Calculated properties

* La2NiAu (space group Pmn21): r2SCAN reflectance at 450 nm 55 %, reflectance at 550 nm 56 %, reflectance at 633 nm 61 %, reflectance at 650 nm 61 %
* Pt2Li3Si (space group I4_1/amd): r2SCAN reflectance at 450 nm 47 %, reflectance at 550 nm 58 %, reflectance at 633 nm 63 %, reflectance at 650 nm 64 %
* Ir2RhFe2Y2B4 (space group Fmmm): r2SCAN reflectance at 450 nm 44 %, reflectance at 550 nm 49 %, reflectance at 633 nm 51 %, reflectance at 650 nm 51 %
* Zn3Ir4Nb (space group P4/mmm): r2SCAN reflectance at 450 nm 58 %, reflectance at 550 nm 51 %, reflectance at 633 nm 48 %, reflectance at 650 nm 48 %
* Y2Ni2Al (space group C2/c): r2SCAN reflectance at 450 nm 54 %, reflectance at 550 nm 54 %, reflectance at 633 nm 58 %, reflectance at 650 nm 59 %
* IrZnSn (space group P4/nmm): r2SCAN reflectance at 450 nm 45 %, reflectance at 550 nm 45 %, reflectance at 633 nm 43 %, reflectance at 650 nm 43 %
* Ba2PdP2 (space group C2/m): r2SCAN+rVV10 reflectance at 450 nm 33 %, reflectance at 550 nm 29 %, reflectance at 633 nm 34 %, reflectance at 650 nm 34 %
* Zn4CuNi (space group C2/m): r2SCAN reflectance at 450 nm 56 %, reflectance at 550 nm 49 %, reflectance at 633 nm 57 %, reflectance at 650 nm 60 %
* SrPtAgAl5 (space group Imm2): r2SCAN reflectance at 450 nm 60 %, reflectance at 550 nm 57 %, reflectance at 633 nm 54 %, reflectance at 650 nm 54 %
* Y2RhGa3 (space group Cm): r2SCAN reflectance at 450 nm 48 %, reflectance at 550 nm 49 %, reflectance at 633 nm 55 %, reflectance at 650 nm 56 %
* Ir4HfY2Ge3 (space group P-4m2): r2SCAN reflectance at 450 nm 46 %, reflectance at 550 nm 42 %, reflectance at 633 nm 43 %, reflectance at 650 nm 44 %
* SnNi2Mg3 (space group Fd-3m): r2SCAN reflectance at 450 nm 62 %, reflectance at 550 nm 63 %, reflectance at 633 nm 66 %, reflectance at 650 nm 68 %
* Y2ScCu (space group P4mm): r2SCAN reflectance at 450 nm 48 %, reflectance at 550 nm 52 %, reflectance at 633 nm 53 %, reflectance at 650 nm 54 %
* SrMg11Ag (space group C2/m): r2SCAN reflectance at 450 nm 82 %, reflectance at 550 nm 82 %, reflectance at 633 nm 81 %, reflectance at 650 nm 81 %
* Pt2W3N (space group P4_132): r2SCAN reflectance at 450 nm 58 %, reflectance at 550 nm 58 %, reflectance at 633 nm 61 %, reflectance at 650 nm 62 %
* GaPt2Ba (space group Pmmn): r2SCAN reflectance at 450 nm 47 %, reflectance at 550 nm 55 %, reflectance at 633 nm 60 %, reflectance at 650 nm 59 %